{"compound": "AlLuO3 perovskite", "method": "r2SCAN with the gap of HSE06, with independent particles", "largest principal refractive index in the long-wavelength limit": 1.93, "Wemple–DiDomenico oscillator energy [eV]": 12.2}